First-principles data

FeCoPd2 (space group Cm) by r2SCAN -> field gradient Vzz (Fe) 2.29 ×10²¹ V/m², field gradient's asymmetry (Fe) 0.36, field gradient Vzz (Co) 2.58 ×10²¹ V/m², field gradient's asymmetry (Co) 0.76, quadrupole coupling size (Co) 26.2 MHz, highest NQR line (Co) 5.27 MHz
Ac4B4Br5 (space group C2/m) by r2SCAN+rVV10 -> interband ε2 (3 eV) 5.5, interband ε2 (5 eV) 3.1
Ti6Mn5Ru (space group Immm) by r2SCAN -> mean Bader basin volume (Ti) 10.3 Å³, mean Bader basin volume (Mn) 16.8 Å³, mean Bader basin volume (Ru) 21.6 Å³
Co3PtTe8 (space group C2/m) by r2SCAN+rVV10 -> resistivity times mean free path along worst axis 34.5 ×10⁻¹⁶ Ω m²
Cs3PuBr6 (space group P21/c) by r2SCAN+U -> energy above hull 21 meV/atom, density 4.10 g/cm³
LaRh2As2 (space group I4/mmm) by r2SCAN -> electrons per atom (filled shells, La 5d) 2.2, band centre from the Fermi level (filled shells, La 5d) -2.80 eV, electrons per atom (filled shells, La 4f) 0.2, band centre from the Fermi level (filled shells, La 4f) -1.89 eV, electrons per atom (filled shells, Rh 4d) 8.2, band centre from the Fermi level (filled shells, Rh 4d) -3.22 eV
Sc2Mg2Ru (space group I4/mmm) by r2SCAN -> quadrupole coupling size (Mg) 0.308 MHz, highest NQR line (Mg) 0.093 MHz, field gradient Vzz (Ru) 6.22 ×10²¹ V/m², field gradient's asymmetry (Ru) 0.00, quadrupole coupling size (Ru) 69.1 MHz, highest NQR line (Ru) 20.7 MHz
Lu2CuO4 (space group I4/mmm) by r2SCAN+U -> net moment 0.00 μB per atom
Rb2PdTe2 (space group Immm) by r2SCAN+rVV10 -> density 5.12 g/cm³
C9H16ClNO5 (space group P-1) by r2SCAN+rVV10 -> distance to the next valence band 0.00 eV
Fr2LiGa3F12 (space group R-3m) by r2SCAN -> nearest neighbours (Ga–F) 1.82 Å, nearest neighbours (Li–F) 2.05 Å, nearest neighbours (Fr–F) 3.12 Å
HgCd2O2Cl2 (space group C2/m) by r2SCAN + SOC -> valence spin splitting 0.00 meV, valence spin splitting coefficient α 0.00 eV Å, conduction spin splitting 0.00 meV, conduction spin splitting coefficient α 0.00 eV Å
RuO2 (space group Pa-3) by r2SCAN -> colour CIELAB (L*) 70, colour CIELAB (a*) 9, colour CIELAB (b*) 33, colour CIELAB (C*) 34
YRhSb2 (space group P4/nmm), 121Sb Mössbauer spectrum by r2SCAN -> mean isomer shift against InSb 0.02 mm/s
Ag5BiS4 (space group Pmmn) by r2SCAN -> hole mass (along a) 0.21 m_e, hole mass (along b) 2.3 m_e, hole mass (along c) 3.8 m_e
Y6PTe3S2 (space group C2/m) by r2SCAN+rVV10 (remark: metallic, and in good metals electrons carry most of the heat) -> bulk over shear modulus 1.64, longitudinal sound speed 5.09 km/s, transverse sound speed 2.95 km/s, mean sound speed 3.28 km/s, Debye temperature 333 K, minimum lattice thermal conductivity 0.71 W/(m K)